DFT results

* amorphous indium gallium zinc oxide with an atomic ratio of In:Ga:Zn = 1:1:4, Zn atom (bonded to 4 O; 3.25 Å from the defect) at an O vacancy (charge 0; the missing O was bonded to 2 In and 2 Zn; nearest metals In at 1.5 Å, Zn at 1.8 Å, Zn at 2.2 Å, Ga at 3.0 Å and In at 3.1 Å): r2SCAN (remark: not checked against measurements; a learned potential made the glass; with the core hole its sign may differ) initial-state Zn 1s binding-energy shift (relative to its element's mean in the defect-free film) 0.49 eV, initial-state Zn 1s binding-energy shift (relative to the same atom without the defect) 0.16 eV
* a-GaZnO (Ga:Zn = 1:5), Zn atom (neighbours O at 2.00, 2.01, 2.02 and 2.16 Å; H at 1.77 Å; nearest metal Zn at 2.92 Å; 1.77 Å from the defect) at interstitial H (charge -1; as H on metal; nearest metals Zn at 1.8 Å, Zn at 1.8 Å, Zn at 2.6 Å, Zn at 2.8 Å and Zn at 2.8 Å): r2SCAN (remark: not checked against measurements; a learned potential made the glass; usually not the lowest form at this charge; without the cell's charged background, about 0.2 eV higher per unit of positive charge; with the core hole its sign may differ) initial-state Zn 1s binding-energy shift (relative to its element's mean in the defect-free film) -0.16 eV, initial-state Zn 1s binding-energy shift (relative to the same atom without the defect) -0.05 eV
* amorphous indium gallium zinc oxide with an atomic ratio of In:Ga:Zn = 3:1:1, Zn atom (bonded to 4 O; to 5 O without the defect; 2.99 Å from the defect) at an O vacancy holding one H (charge -1; as H on metal; the missing O was bonded to 2 In and 2 Zn; nearest metals Zn at 1.9 Å, In at 2.2 Å, In at 2.3 Å, Zn at 2.3 Å and Zn at 3.0 Å): r2SCAN (remark: not checked against measurements; a learned potential made the glass; it may ionize in a larger cell; metals trap two of the electrons, and in HSE06 such forms are almost never as stable as charge +1; without the cell's charged background, about 0.2 eV higher per unit of positive charge; with the core hole its sign may differ) initial-state Zn 1s binding-energy shift (relative to its element's mean in the defect-free film) 0.59 eV, initial-state Zn 1s binding-energy shift (relative to the same atom without the defect) 0.45 eV
* amorphous indium gallium zinc oxide with an atomic ratio of In:Ga:Zn = 2:1:3, Zn atom (bonded to 5 O; 3.95 Å from the defect) at an O vacancy (charge 0; the missing O was bonded to 1 In and 3 Zn; nearest metals In at 1.4 Å, Zn at 1.9 Å, Zn at 2.0 Å, Zn at 2.2 Å and Zn at 3.2 Å): r2SCAN (remark: not checked against measurements; a learned potential made the glass; with the core hole its sign may differ) initial-state Zn 1s binding-energy shift (relative to its element's mean in the defect-free film) -0.49 eV, initial-state Zn 1s binding-energy shift (relative to the same atom without the defect) 0.01 eV
* a-GaZnO (Ga:Zn = 1:1), Zn atom (bonded to 4 O; 2.43 Å from the defect) at interstitial H (charge +1; as a hydroxyl; nearest metals Zn at 2.4 Å, Ga at 2.4 Å, Zn at 2.4 Å, Ga at 2.6 Å and Zn at 3.0 Å): r2SCAN (remark: not checked against measurements; a learned potential made the glass; without the cell's charged background, about 0.2 eV higher per unit of positive charge; with the core hole its sign may differ) initial-state Zn 1s binding-energy shift (relative to its element's mean in the defect-free film) -0.06 eV, initial-state Zn 1s binding-energy shift (relative to the same atom without the defect) 0.29 eV
* a-InZnO (In:Zn = 2:1), Zn atom (bonded to 5 O; 3.39 Å from the defect) at an O vacancy holding one H (charge +1; as H on metal; the missing O was bonded to 3 In; nearest metals In at 2.0 Å, In at 2.3 Å, In at 2.4 Å, In at 3.1 Å and In at 3.2 Å): r2SCAN (remark: not checked against measurements; a learned potential made the glass; the structure isn't a minimum in HSE06; without the cell's charged background, about 0.2 eV higher per unit of positive charge; with the core hole its sign may differ) initial-state Zn 1s binding-energy shift (relative to its element's mean in the defect-free film) 0.28 eV, initial-state Zn 1s binding-energy shift (relative to the same atom without the defect) 0.19 eV
* a-InZnO (In:Zn = 5:1), Zn atom (bonded to 5 O; 3.71 Å from the defect) at an O vacancy holding two H (charge 0; as two H on metals; the missing O was bonded to 3 In; nearest metals In at 2.0 Å, In at 2.1 Å, In at 2.2 Å, In at 3.3 Å and Zn at 3.3 Å): r2SCAN (remark: not checked against measurements; a learned potential made the glass; with the core hole its sign may differ) initial-state Zn 1s binding-energy shift (relative to its element's mean in the defect-free film) -0.26 eV, initial-state Zn 1s binding-energy shift (relative to the same atom without the defect) -0.07 eV
* amorphous indium gallium zinc oxide with an atomic ratio of In:Ga:Zn = 1:3:2, Zn atom (bonded to 4 O; 3.11 Å from the defect) at an O vacancy with one H 3.9 Å away (charge -1; as H on metal; the missing O was bonded to 2 Ga and 1 Zn; the metals nearest to the vacant site are Zn at 1.2 Å, Ga at 1.8 Å, Ga at 2.2 Å, Zn at 3.1 Å and Zn at 3.6 Å): r2SCAN (remark: not checked against measurements; a learned potential made the glass; metals trap two of the electrons, and in HSE06 such forms are almost never as stable as charge +1; includes a lasting rearrangement of the glass; without the cell's charged background, about 0.2 eV higher per unit of positive charge; with the core hole its sign may differ) initial-state Zn 1s binding-energy shift (relative to its element's mean in the defect-free film) -0.10 eV, initial-state Zn 1s binding-energy shift (relative to the same atom without the defect) -0.18 eV